Simulation summary

Q: What does DFT-r2SCAN give for 3R-LaCuO2?
A: The hole self-trapping energy is 0.42 eV and the depth of the self-trapped hole's level is 1.03 eV.

Q: What does DFT-r2SCAN give for Be2SiO4 in I-42d?
A: The hole self-trapping energy is 0.85 eV and the depth of the self-trapped hole's level is 2.22 eV.

Task: estimate the DFT-r2SCAN result for Na2TiTeO6 in R3, No. 146.
Answer: hole self-trapping energy 0.90 eV and depth of the self-trapped hole's level 2.45 eV

Q: What does DFT-r2SCAN give for alpha-dilithium oxide?
A: The hole self-trapping energy is 0.48 eV and the depth of the self-trapped hole's level is 1.34 eV.

Q: What does DFT-r2SCAN give for RbHS in Pnma?
A: The hole self-trapping energy is 0.78 eV and the depth of the self-trapped hole's level is 2.48 eV.

Q: What does DFT-r2SCAN give for X2-Sc2SiO5 in C2/c?
A: The hole self-trapping energy is 0.93 eV and the depth of the self-trapped hole's level is 2.34 eV.

Task: estimate the DFT-r2SCAN result for Rb3MoO4(OH) in Cc, No. 9.
Answer: hole self-trapping energy 0.88 eV and depth of the self-trapped hole's level 1.97 eV

Q: What does r2SCAN+rVV10 give for Na4MgHgF8 in P2/m, No. 10?
A: The hole self-trapping energy is 1.65 eV and the depth of the self-trapped hole's level is 3.46 eV.

Q: What does r2SCAN+rVV10 give for sodium tin tribromide (NaSnBr3) in R-3, No. 148?
A: The hole self-trapping energy is 0.73 eV and the depth of the self-trapped hole's level is 1.77 eV.

Q: What does DFT-r2SCAN give for BaBe3O4H in Pmn21?
A: The hole self-trapping energy is 0.60 eV and the depth of the self-trapped hole's level is 1.63 eV.

Task: estimate the DFT-r2SCAN result for β-YDS.
Answer: hole self-trapping energy 0.96 eV and depth of the self-trapped hole's level 2.55 eV

Q: What does r2SCAN+rVV10 give for K2MgCl4 in I4/mmm, No. 139?
A: The hole self-trapping energy is 1.08 eV and the depth of the self-trapped hole's level is 3.65 eV.

Task: estimate the DFT-r2SCAN result for ordered Hf0.5Ti0.5O2 in Cmm2, No. 35.
Answer: hole self-trapping energy 0.37 eV and depth of the self-trapped hole's level 1.65 eV

Q: What does DFT-r2SCAN give for normal spinel lithium zinc chloride?
A: The hole self-trapping energy is 0.88 eV and the depth of the self-trapped hole's level is 2.69 eV.

Q: What does DFT-r2SCAN give for rhombohedral double perovskite Ba2BiTaO6?
A: The hole self-trapping energy is 0.32 eV and the depth of the self-trapped hole's level is 1.20 eV.

Q: What does DFT-r2SCAN give for strontium metaborate (SrB2O4) in Pbcn, No. 60?
A: The hole self-trapping energy is 1.01 eV and the depth of the self-trapped hole's level is 2.43 eV.